When SiH2CH3* → SiHCH3* + H* on the Si-terminated tetragonal MoSi2(112) surface is calculated with harmonic transition-state theory on RPBE//rev-vdW-DF2 (remark: the saddle has no imaginary mode on a rigid slab), the log10 of the rate constant of the forward reaction in s⁻¹ at 200 °C is 6.6, the log10 of the rate constant of the forward reaction in s⁻¹ at 300 °C is 7.4, the log10 of the rate constant of the forward reaction in s⁻¹ at 400 °C is 8.0 and the lg(k_rev/s⁻¹) at 300 °C, site-normalised, unit coverages is 6.8.
When dissociation of adsorbed CH3CH into CH2CH* and H* on Si-terminated NbSi2(10-12) is calculated with harmonic transition-state theory on optB88-vdW//rev-vdW-DF2 (remark: the same calculation in rev-vdW-DF2 missed its lab check on barriers), the log10 of the rate constant of the forward reaction in s⁻¹ at 200 °C is 6.9, the log10 of the rate constant of the forward reaction in s⁻¹ at 300 °C is 7.9, the log10 of the rate constant of the forward reaction in s⁻¹ at 400 °C is 8.6 and the lg(k_rev/s⁻¹) at 300 °C, site-normalised, unit coverages is 7.4.
When the elementary step cyclo[CH(O)CH2CH2CHCHCH]* → cyclo[CH(O)CH2CHCHCHCH]* + H* on the Ru(10-15) surface is calculated with harmonic transition-state theory on r2SCAN+rVV10//rev-vdW-DF2 (remark: the same calculation in rev-vdW-DF2 missed its lab check on barriers), the log10 of the rate constant of the forward reaction in s⁻¹ at 200 °C is 11.8, the log10 of the rate constant of the forward reaction in s⁻¹ at 300 °C is 12.1, the log10 of the rate constant of the forward reaction in s⁻¹ at 400 °C is 12.2 and the lg(k_rev/s⁻¹) at 300 °C, site-normalised, unit coverages is 5.7.
When cyclo[C(CH3)(O)CHCHCHCH]_ad → CH3C(O)CHCHCHCH_ad on the (111) surface of Ir is calculated with harmonic transition-state theory on r2SCAN+rVV10//rev-vdW-DF2 (remark: the same calculation in rev-vdW-DF2 missed its lab check on barriers), the log10 of the rate constant of the forward reaction in s⁻¹ at 200 °C is 5.9, the log10 of the rate constant of the forward reaction in s⁻¹ at 300 °C is 7.2, the log10 of the rate constant of the forward reaction in s⁻¹ at 400 °C is 8.2 and the log₁₀ of the backward rate constant k_b (s⁻¹) at 300 °C is 3.8.
When dissociation of adsorbed CH2NH into CH2N* and H* on Si-terminated NiSi2(111) is calculated with harmonic transition-state theory on optB88-vdW//rev-vdW-DF2 (remark: the same calculation in rev-vdW-DF2 missed its lab check on barriers), the log10 of the rate constant of the forward reaction in s⁻¹ at 200 °C is 2.4, the log10 of the rate constant of the forward reaction in s⁻¹ at 300 °C is 4.2, the log10 of the rate constant of the forward reaction in s⁻¹ at 400 °C is 5.5, the lg(k_rev/s⁻¹) at 300 °C, site-normalised, unit coverages is 4.2 and the log10 of the reactive sticking probability at 300 °C is -1.1.
We ran harmonic transition-state theory on rev-vdW-DF2 on the elementary step cyclo[CH2CH2CH2CH2CH2CH]* → cyclo[CH2CH2CH2CH2CHCH]* + H* on the Rh(211) surface (remark: this method missed its lab check on barriers) and found that its log10 of the rate constant of the forward reaction in s⁻¹ at 200 °C is 12.6, its log10 of the rate constant of the forward reaction in s⁻¹ at 300 °C is 12.7, its log10 of the rate constant of the forward reaction in s⁻¹ at 400 °C is 12.8 and its lg(k_rev/s⁻¹) at 300 °C, site-normalised, unit coverages is 6.4.
When the reaction Al(N(CH3)2)I* → AlI* + N(CH3)2* on Al-terminated θ-CuAl2(001) is calculated with harmonic transition-state theory on optB88-vdW//rev-vdW-DF2 (remark: the same calculation in rev-vdW-DF2 missed its lab check on barriers), the log10 of the rate constant of the forward reaction in s⁻¹ at 200 °C is 3.4, the log10 of the rate constant of the forward reaction in s⁻¹ at 300 °C is 5.2, the log10 of the rate constant of the forward reaction in s⁻¹ at 400 °C is 6.6 and the lg(k_rev/s⁻¹) at 300 °C, site-normalised, unit coverages is 10.3.
When the reaction MoO(PhEt)* → Mo(PhEt)* + O* on Mo(321) (PhEt: ethylbenzene) is calculated with harmonic transition-state theory on RPBE//rev-vdW-DF2, the log10 of the rate constant of the forward reaction in s⁻¹ at 200 °C is 3.0, the log10 of the rate constant of the forward reaction in s⁻¹ at 300 °C is 4.7, the log10 of the rate constant of the forward reaction in s⁻¹ at 400 °C is 5.9 and the lg(k_rev/s⁻¹) at 300 °C, site-normalised, unit coverages is 5.6.
We ran harmonic transition-state theory on optB88-vdW//rev-vdW-DF2 on the reaction 2 NH2* → NH3* + NH* on N/Ti-terminated TiN(100) (remark: the same calculation in rev-vdW-DF2 missed its lab check on barriers) and found that its log10 of the forward rate constant in site⁻¹ s⁻¹ at 200 °C and unit coverages is 7.8, its log10 of the forward rate constant in site⁻¹ s⁻¹ at 300 °C and unit coverages is 8.8 and its log10 of the forward rate constant in site⁻¹ s⁻¹ at 400 °C and unit coverages is 9.5.
We ran harmonic transition-state theory on RPBE//rev-vdW-DF2 on the reaction CH2NC* → CH2* + CN* on Ni/Si-terminated NiSi(010) (axes b < a < c) and found that its log10 of the rate constant of the forward reaction in s⁻¹ at 200 °C is 2.6, its log10 of the rate constant of the forward reaction in s⁻¹ at 300 °C is 4.6, its log10 of the rate constant of the forward reaction in s⁻¹ at 400 °C is 6.0 and its lg(k_rev/s⁻¹) at 300 °C, site-normalised, unit coverages is -0.8.
When PO* dissociation to O* and P* on Ru/Si-terminated RuSi(110) (CsCl structure) is calculated with harmonic transition-state theory on optB88-vdW//rev-vdW-DF2 (remark: the same calculation in rev-vdW-DF2 missed its lab check on barriers), the log10 of the rate constant of the forward reaction in s⁻¹ at 200 °C is 2.5, the log10 of the rate constant of the forward reaction in s⁻¹ at 300 °C is 4.4, the log10 of the rate constant of the forward reaction in s⁻¹ at 400 °C is 5.7 and the lg(k_rev/s⁻¹) at 300 °C, site-normalised, unit coverages is 4.8.
When the reaction CH3CH2CH2* → CH3CHCH2* + H* on Al-terminated Al3Ta(110) is calculated with harmonic transition-state theory on rev-vdW-DF2 (remark: this method missed its lab check on barriers), the log10 of the rate constant of the forward reaction in s⁻¹ at 200 °C is 2.9, the log10 of the rate constant of the forward reaction in s⁻¹ at 300 °C is 4.7, the log10 of the rate constant of the forward reaction in s⁻¹ at 400 °C is 6.0 and the lg(k_rev/s⁻¹) at 300 °C, site-normalised, unit coverages is 10.9.
When the reaction Ta((CH3)3CN)(N(CH3)2)3(NH2)* → Ta((CH3)3CN)(N(CH3)2)3(NH)* + H* on N-terminated ε-TaN(10-11) is calculated with harmonic transition-state theory on RPBE//rev-vdW-DF2, the log10 of the rate constant of the forward reaction in s⁻¹ at 200 °C is 6.3, the log10 of the rate constant of the forward reaction in s⁻¹ at 300 °C is 7.5, the log10 of the rate constant of the forward reaction in s⁻¹ at 400 °C is 8.4 and the lg(k_rev/s⁻¹) at 300 °C, site-normalised, unit coverages is -3.3.
We ran harmonic transition-state theory on rev-vdW-DF2 on the reaction AlH(CH3)2Cl* → Al(CH3)2Cl* + H* on Al-terminated RuAl(100) (remark: this method missed its lab check on barriers) and found that its log10 of the rate constant of the forward reaction in s⁻¹ at 200 °C is 6.2, its log10 of the rate constant of the forward reaction in s⁻¹ at 300 °C is 7.4, its log10 of the rate constant of the forward reaction in s⁻¹ at 400 °C is 8.2 and its lg(k_rev/s⁻¹) at 300 °C, site-normalised, unit coverages is 10.1.
When *CH3 → *CH2 + *H on the Co/Si-terminated CoSi(100) facet is calculated with harmonic transition-state theory on rev-vdW-DF2 (remark: this method missed its lab check on barriers), the log10 of the rate constant of the forward reaction in s⁻¹ at 200 °C is 8.5, the log10 of the rate constant of the forward reaction in s⁻¹ at 300 °C is 9.3, the log10 of the rate constant of the forward reaction in s⁻¹ at 400 °C is 9.9 and the lg(k_rev/s⁻¹) at 300 °C, site-normalised, unit coverages is 12.7.
When the elementary step cyclo[CH2CH2CHCHCH]* → CpH* + H* over Pt(111) is calculated with harmonic transition-state theory on RPBE//rev-vdW-DF2, the log10 of the rate constant of the forward reaction in s⁻¹ at 200 °C is 5.0, the log10 of the rate constant of the forward reaction in s⁻¹ at 300 °C is 6.3, the log10 of the rate constant of the forward reaction in s⁻¹ at 400 °C is 7.3 and the lg(k_rev/s⁻¹) at 300 °C, site-normalised, unit coverages is 5.5.